DFT results

Formula, Space group, Case, Method, Remark, Energy of substitution [eV]
La5Rh2Bi, "Fmmm, orthorhombic", "Pb on the Bi site, 1 in 4", PET-MAD-S 1.6+D3(BJ) (machine-learned potential), doubtful, 0.60
TiHfCN, "P4mm, tetragonal", "B on the C site (site 1 of 3), 1 in 12", r²SCAN, -, 1.29
CuAl2-type AgIn2, -, "Au on the Ag site, 1 in 8", MACE-MPA-0 (machine-learned potential), -, -0.42
Na2In2GeSe6, "Cc, monoclinic", "Sb on the Ge site, 1 in 4", GGA-PBEsol, -, 1.27
Ag5CuAl4, "Pm, monoclinic", "Zn on the Ag site (site 4 of 5), 1 in 20", r²SCAN+SOC, doubtful: it includes the strain energy of another functional's geometry, 0.10
Mg2ScZrAu2Ag2, "P-4m2, tetragonal", "Hf on the Zr site, 1 in 4", PET-OMat-S (machine-learned potential), -, 0.19
Fe5B2Si, "I4/mcm, tetragonal", "Cd on the Si site, 1 in 4", MACE-MPA-0 (machine-learned potential), -, 3.85
Zr3NbO, "R-3m, rhombohedral", "N on the O site, 1 in 7", HSE, -, 1.52
HfSSe, P1, "As substituting for Se (site 1 of 5), 1 in 10", PET-OMat-S+D3(BJ) (machine-learned potential), -, 2.16
hexagonal CrSi2, -, "Pd on the Si site, 1 in 18", r²SCAN, -, 1.56
ZnO2, Pa-3, "Li substituting for Zn, 1 in 16", r²SCAN, -, -0.34
1T-PtTe2, -, "Zn on the Pt site, 1 in 9", rev-vdW-DF2, doubtful: it includes the strain energy of another functional's geometry, 0.61
Sr3Lu4O9, "R3, rhombohedral", "Er on the Lu site (site 1 of 4), 1 in 8", GGA-PBEsol, -, 0.48
Sc5Sb3S, "P-31m, trigonal", "N on the S site, 1 in 6", optB88-vdW, doubtful: it includes the strain energy of another functional's geometry, 0.46
Ta5In, C2/m, "Mo substituting for Ta (site 1 of 3), 1 in 20", BEEF-vdW, doubtful: it includes the strain energy of another functional's geometry, -0.11
BaRuIn3, R-3m, "Ag substituting for Ru, 1 in 7", HSE, -, 1.31